Simulation summary

Within optB88-vdW//rev-vdW-DF2, SiHF2(a) → SiHF(a) + F(a) on the Mo(111) facet (remark: the same calculation in rev-vdW-DF2 missed its lab check) is found to have a forward barrier Ea,fwd, referenced to the adsorbed reactant of 0.42 eV.
Within optB88-vdW//rev-vdW-DF2, the reaction CHCHCHCHC(CH)O* → CHCHCHCHC(C)O* + H* on Ir(211) (remark: the same calculation in rev-vdW-DF2 missed its lab check) is found to have a forward barrier Ea,fwd, referenced to the adsorbed reactant of 1.12 eV.
Within optB88-vdW//rev-vdW-DF2, CH3C(O)2CHC(CH3)O* → acac* + O* on the Rh(111) surface (acac: acetylacetonate) (remark: the same calculation in rev-vdW-DF2 missed its lab check) is found to have a forward barrier Ea,fwd, referenced to the adsorbed reactant of 0.16 eV.
Within optB88-vdW//rev-vdW-DF2, the reaction N2H4* → 2 NH2* on Ru(0001) precovered with 1.9 acac per nm² (1.59 nm² cell, acac: acetylacetonate) (remark: the same calculation in rev-vdW-DF2 missed its lab check on clean surfaces' barriers) is found to have a forward barrier Ea,fwd, referenced to the adsorbed reactant of 0.59 eV and a reverse barrier referenced to the products adsorbed separately of 1.66 eV.
Within optB88-vdW//rev-vdW-DF2, the reaction SiH2CH2CHCH2* → SiHCH2CHCH2* + H* on Co/Si-terminated CoSi2(110) (remark: the same calculation in rev-vdW-DF2 missed its lab check) is found to have a forward barrier Ea,fwd, referenced to the adsorbed reactant of 0.41 eV.